compound; space group; functional; average DOS within approximately ±0.4 eV of the Fermi level [states/eV per atom]
WHf3Se8; Pmm2; SCAN; 0.341
NiAsP; Pca2_1; DFT (LDA); 0.236